Calculated properties

rubidium hexafluorosilicate (110) (Fm-3m), slab thickness = 11.9 Å; PBEsol; conduction band minimum below the vacuum level: 1.36 eV
CrB-type HfPt, neutral Hf vacancy, Hf-rich case, periodic cell with 24 atoms; r2SCAN+SOC (remark: doubtful: it includes the strain energy of another functional's geometry); defect formation enthalpy ΔH_f: 4.12 eV
Zr₆ZnN (P-1), Nb replacing Zr (13-fold site), sublattice concentration 1/18; optB88-vdW (remark: doubtful: it includes the strain energy of another functional's geometry); energy of substitution: 0.54 eV
MnP-type palladium monosilicide (Pnma); optB88-vdW; electronic density of states near the Fermi level (within about 0.4 eV): 0.280 states/eV per atom
SnH2F2 (P21), sheet, 2 layers; r2SCAN-L; ionization energy: 6.02 eV
Sc₂Hf₃N₄ (P-3m1); r2SCAN; theoretical VBM–CBM gap: 0.00 eV
V₃SnO₈ (P2), Bi replacing vanadium (site 2 of 3), sublattice concentration 1/6; r2SCAN+D3(BJ); electronic density of states near the Fermi level (within about 0.4 eV): 0.170 states/eV per atom; spin polarisation in the vicinity of the Fermi level: 88.75 %; M_tot per cell: 4 μ_B; maximum local spin moment: 1.438 μ_B
K2CaBr4 (C2/m); PET-OMat-S (machine-learned potential); enthalpy of formation: -2.00 eV atom⁻¹
Sc3RhGa3Si2 (P-62m), (10-10) surface, 22.6 Å film; PBEsol; work function φ: 3.57 eV
Y₄SnN₂S (P-6m2); SOGGA; electronic density of states near the Fermi level (within about 0.4 eV): 0.329 states/eV per atom
V₃Cr₄ (11-20) (R3m), slab thickness = 6.1 Å; r2SCAN+rVV10; work function φ: 4.96 eV
TbRh2B2C (I4/mmm), (100) surface, 5.6 Å film; PBEsol; magnetic moment per atom: 0.99 μB/atom
Sc₃RhGa₂ (110) (P4/mmm), slab thickness = 9.3 Å; HSE06; work function φ: 3.91 eV
Au₃Sn₃Bi (0001) (R-3), slab thickness = 12.1 Å; r2SCAN+SOC; work function φ: 4.69 eV
LaIrAl₂ (11-20) (R3m), slab thickness = 6.5 Å; HISS+SOC; work function φ: 3.80 eV
Ba₂CN₂Br₂ (010) (C2/m), slab thickness = 6.9 Å; LDA; theoretical VBM–CBM gap: 3.23 eV